Computed values

[r2SCAN] orthorhombic YNiSi3 (space group Cmmm, No. 65): electrons per atom (filled shells, Y 4d) = 2.3, band centre from the Fermi level (filled shells, Y 4d) = -2.95 eV, electrons per atom (filled shells, Ni 3d) = 8.9, band centre from the Fermi level (filled shells, Ni 3d) = -2.87 eV, electrons per atom (filled shells, Si 3p) = 2.9, band centre from the Fermi level (filled shells, Si 3p) = -3.86 eV
[r2SCAN] tetragonal La5SnGe2 (space group I4/mcm, No. 140): states at the Fermi level per eV per atom of its element (La 5d) = 1.07, states at the Fermi level per eV per atom of its element (La 4f) = 0.088, states at the Fermi level per eV per atom of its element (Sn 5s) = 0.011, states at the Fermi level per eV per atom of its element (Sn 5p) = 0.13, states at the Fermi level per eV per atom of its element (Ge 4s) = 0.015, states at the Fermi level per eV per atom of its element (Ge 4p) = 0.23